Simulation summary

bare TiN(100) surface relative to an amorphous Si<sub>3</sub>N<sub>4</sub> surface with NH<sub>2</sub> and NH densities of 4.3 and 4.3 nm⁻², initial uptake of bis(ethylcyclopentadienyl)ruthenium after the inhibitor chlorotrimethylsilane (100 Pa; a layer with a one-molecule gap in each cell wherever it stays), precursor pressure at the surface 10 Pa by transition-state theory on optB88-vdW//r2SCAN+rVV10 (no better than guessing on published processes) (remark: r2SCAN+rVV10 missed its lab check on sticking probabilities; first steps on ideal surfaces, not a film's selectivity; one patch of a glass that a learned potential made; the slab has a lower form; this approach missed its lab check on selectivity) → decimal log of the ratio of uptake rates on TiN(100) and on Si<sub>3</sub>N<sub>4</sub> at 150 °C 20.4